{"compound": "ZnAuSr3", "space_group": "Pmmn", "method": "r2SCAN meta-GGA", "states at Fermi level with spin-orbit coupling [per eV per atom]": 0.77}
{"compound": "LiGeN", "space_group": "P63mc", "method": "r²SCAN+rVV10", "energy above hull [meV/atom]": 99, "cohesive energy [eV/atom]": 3.90, "density [g/cm³]": 4.35}